Calculated properties

Y4AuTe3 (Cmmm), (110) surface, ending in half a plane of Te over 2 Y by r²SCAN+rVV10 => vacuum work function 4.5 eV
ScZr2 (Cmcm), (001) surface plane, ScZr2 termination above ScZr2 by DFT (r2SCAN) => vacuum work function 4.1 eV
tantalum phosphide (TaP) (I41md), (001) surface plane, P termination above Ta by DFT (r2SCAN) => vacuum work function 5.6 eV
Cu2CdSnSeS3 (Cm), (010) surface, ending in half a plane of CuS over CdSnSeS by DFT (r2SCAN) => vacuum work function 5.6 eV
pyrochlore bismuth platinate, (111) surface plane, 3 O termination above O by DFT (r2SCAN) => vacuum work function 5.9 eV
Mg17Y2 (R-3m), (10-11) surface plane, Mg termination above 2 Mg, Y, 2 Mg, Mg and Mg by DFT (r2SCAN) => vacuum work function 3.7 eV
GeVZr (I4/mmm), (001) surface plane, Zr termination above Ge by DFT (r2SCAN) => vacuum work function 3.0 eV
AgGaSe4Zn2 (Pm), (100) surface plane, half a layer of Ag termination above Se by DFT (r2SCAN) => vacuum work function 4.1 eV
La3Si2 (P4/mbm), (110) surface plane, 2 La termination above La by DFT (r2SCAN) => vacuum work function 2.7 eV
GeIrLa (I41md), (101) surface plane, La termination above Ge by DFT (r2SCAN) => vacuum work function 2.9 eV
bismuth (Bi) (C2/m), (100) surface plane, Bi termination above Bi by r²SCAN+rVV10 => vacuum work function 4.1 eV; vs experiment: Bi (R-3m): work function 4.4 eV (average of many determinations)
half-Heusler AuLiSb, (311) surface plane, Sb termination above Li by DFT (r2SCAN) => vacuum work function 4.7 eV
SmAu2Al2 (P4/nmm), (001) surface, ending in Au over 2 Al by DFT (r2SCAN) => vacuum work function 4.7 eV
Rh5Ta4 (I4/mmm), (110) surface plane, 3 Rh termination above 2 Ta by DFT (r2SCAN) => vacuum work function 4.4 eV
CoSc2Si2 (C2/m), (20-1) surface plane, Sc termination above ScSi by DFT (r2SCAN) => vacuum work function 3.2 eV
NiPdSi2 (P21/m), (011) surface plane, 2 Si termination above NiPd by DFT (r2SCAN) => vacuum work function 4.8 eV